Ca₆CuPtAu (P312) by DFT (r2SCAN) (remark: doubtful) -> mixing energy relative to Ca₆Pt₂Au and Ca₆Cu₂Au in the P3̄1m structure -2.678 meV per atom